DFT results

Task: estimate the r²SCAN result for K2AuOH (space group P21/m).
Answer: principal EFG component V_zz at the O site 13.7 ×10²¹ V/m², electric field gradient asymmetry η at the oxygen nucleus 0.04, O quadrupolar coupling magnitude 8.51 MHz, maximum oxygen nuclear quadrupole resonance (NQR) frequency 2.55 MHz, principal EFG component V_zz at the H site 4.34 ×10²¹ V/m² and electric field gradient asymmetry η at the hydrogen nucleus 0.00

Q: What does r²SCAN give for NiTi₃O (space group Cmcm)?
A: The principal EFG component V_zz at the Ni site is -4.62 ×10²¹ V/m², the electric field gradient asymmetry η at the nickel nucleus is 0.70, the Ni quadrupolar coupling magnitude is 18.1 MHz, the maximum nickel nuclear quadrupole resonance (NQR) frequency is 9.76 MHz, the principal EFG component V_zz at the O site is -0.99 ×10²¹ V/m² and the electric field gradient asymmetry η at the oxygen nucleus is 0.73.

Task: estimate the r2SCAN+rVV10 result for ZnMgCs₂P₂ (space group Ibam).
Answer: principal EFG component V_zz at the P site -2.30 ×10²¹ V/m² and electric field gradient asymmetry η at the phosphorus nucleus 0.49

Task: estimate the r²SCAN result for RhCo₃As₄ (space group Pm).
Answer: principal EFG component V_zz at the Rh site -2.28 ×10²¹ V/m² and electric field gradient asymmetry η at the rhodium nucleus 0.95